Calculated properties

GGA-PBE run on hexagonal perovskite RbNiCl3, -1.5% biaxial strain in the (0001) plane finished: minimum optical phonon frequency ω_min at the Γ point (imaginary modes negative) = 34.58 cm^-1
GGA-PBEsol run on PdCd [P-6m2] finished: N(E) within ~0.2 eV of EF = 0.405 states/eV per atom, avg. Fermi velocity vF = 7.913 10⁵ m/s
LDA (VWN) run on AgCuNiSn [F-43m] finished: N(E) within ~0.2 eV of EF = 0.458 states/eV per atom, avg. Fermi velocity vF = 7.106 10⁵ m/s
r2SCAN+D3(BJ) run on ordered Ga0.5In0.5CuO2 [P-3m1] finished: mean atomic volume = 12 Å^3/atom